First-principles data

| Crystal | Symmetry | Theory | Remark | ΔHf [eV atom⁻¹] | measured |
|---|---|---|---|---|---|
| indium gallium nitride In₂Ga₅N₇ | I4̄m2 | PET-OMat-S (machine-learned potential) | - | -0.32 | - |
| InGaSb2 | Ima2 | DFT (LDA) | - | -0.11 | - |
| ordered Cd₀.₂Hg₀.₈Te | R3m | DFT-PBEsol | - | -0.19 | - |
| cesium rubidium bismuth fluoride CsRbBi₂F₈ | P2/m | DFT-r2SCAN | doubtful: it includes the strain energy of another functional's geometry | -2.73 | - |
| zirconium niobium silicide ZrNbSi₄ | F222 | DFT-PBE | - | -0.56 | - |
| Pt₂SSe₂Te | P3m1 | DFT (LDA) | - | -0.02 | - |
| CoNi₂Ru intermetallic | Cmmm | DFT-PBE | - | 0.12 | - |
| ordered HgS₀.₈₇₅Se₀.₁₂₅ | P3m1 | DFT (LDA) | - | -0.27 | - |
| SbTaC₂ | P6₃mc | DFT-PBEsol | doubtful: it relaxed to a cell whose proportions differ from the given one's by over 8% | 0.74 | - |
| GaNaSSe | R3m | optB88-vdW | - | -0.26 | - |
| strontium titanium zirconium oxide SrTi₂ZrO₆ | P4/mmm | DFT-PBEsol | - | -2.91 | - |
| NbMo₅IrPt intermetallic | Pmm2 | PET-OMat-S (machine-learned potential) | - | -0.16 | - |
| CoCaBO₄ | Ccc2 | PBE+U | - | -2.52 | - |
| magnesium titanate (MgTiO₃) | P4mm | vdW-DF-C09 | - | -3.02 | MgTiO3 (geikielite, R-3): formation enthalpy = -375.8 kcal/mol |
| ordered Sn₁.₅Ge₀.₅C | I4̄m2 | DFT-PBEsol | - | 0.75 | - |
| CoNi2Al3 | P2/m | DFT-PBE | - | -0.62 | - |
| Al₂B₃N₄P | Imm2 | PBE+D3 | doubtful: it includes the strain energy of another functional's geometry | -0.84 | - |
| indium gallium arsenide In₂GaAs₃ | Imm2 | PBE+D3(BJ) | doubtful: it includes the strain energy of another functional's geometry | -0.21 | - |
| Zn₂PbPSb | P4mm | DFT-PBEsol | - | 0.13 | - |
| antimony triselenide (Sb₂Se₃) | Pnma | MACE-MPA-0+D3(BJ) (machine-learned potential) | - | -0.29 | formation enthalpy = -127.6 kJ/mol (orthorhombic, 298 K) |
| Cu₆AlSn intermetallic | Pmm2 | r2SCAN+D3(BJ) | doubtful: it includes the strain energy of another functional's geometry | -0.08 | - |
| Hg₃Se₂Te | P6₃mc | DFT-r2SCAN | doubtful | -0.21 | - |
| ordered W₀.₂₅Mo₀.₇₅Te₂ | Imm2 | PET-OMAD-S (machine-learned potential) | doubtful: it includes the strain energy of another functional's geometry | -0.20 | - |
| barium zirconium tin oxide Ba₂ZrSnO₆ | P4/mmm | MACE-MPA-0+D3(BJ) (machine-learned potential) | - | -2.97 | - |
| tantalum hafnium tungsten carbide TaHfWC₃ | I4mm | DFT-r2SCAN | doubtful: it includes the strain energy of another functional's geometry | -0.56 | - |
| SbFeO₃ | R3c | PBE+U | - | -1.67 | - |
| copper indium gallium oxide Cu₂InGaO₄ | P6̄m2 | DFT-PBEsol | doubtful: it includes the strain energy of another functional's geometry | -1.24 | - |
| nickel iron boride NiFe₇B₄ | Cmm2 | revPBE | doubtful: it includes the strain energy of another functional's geometry | -0.25 | - |
| PdAg₃ intermetallic | Cmmm | PET-OMat-S (machine-learned potential) | - | -0.06 | - |
| ScY2Al2N5 | C2/m | PET-OMat-S (machine-learned potential) | - | -1.43 | - |
| CSi₃ | Fmm2 | DFT-r2SCAN | doubtful: it includes the strain energy of another functional's geometry | 0.25 | - |
| lead tin oxide Pb₃SnO | Pm3̄m | DFT-PBEsol | - | -0.34 | - |